YTeCl (P4/nmm, tetragonal) by DFT (r2SCAN) -> net magnetic moment 0.0 μB per atom
AuSCl (P2₁/c, monoclinic) by r2SCAN+D4 -> net magnetic moment 0.0 μB per atom
RhOsO4 (Cmmm) by DFT (r2SCAN) -> net magnetic moment 0.0 μB per atom
vacancy-ordered double perovskite Cs₂PtI₆ by DFT (r2SCAN) -> net magnetic moment 0.0 μB per atom